DFT results

Formula & Symmetry & Functional & Result \\
\hline
Sc4CuC2 & Cmcm & r²SCAN & mean Sc Bader volume 11.6 Å³; mean Cu Bader volume 28.1 Å³; mean C Bader volume 18.9 Å³ \\
tetragonal Sr₂Au₃Al₄Si & #115 & r²SCAN & maximum ρλ over the transport axes 34.5 ×10⁻¹⁶ Ω m² \\
monoclinic C₂H₁₀Li₂N₂O₈S₂ & #15 & r2SCAN+rVV10 shifted to the HSE06 gap & photon energy hν at the 1 per micron onset of direct absorption 8.37 eV; calculated blueshift of the absorption onset from the bandgap 0.56 eV; photon energy hν at the 10 per micron onset of direct absorption 9.53 eV; direct contribution to the absorption coefficient at 589 nm 0.00 per μm; ideal PCE at 0.5 μm absorber thickness (direct transitions only) 0.0 % \\
rhombohedral lanthanum(III) selenide & #167 & r2SCAN+rVV10 shifted to the HSE06 gap & no(589 nm) 2.64; refractive index along the c axis at 589 nm 2.59 \\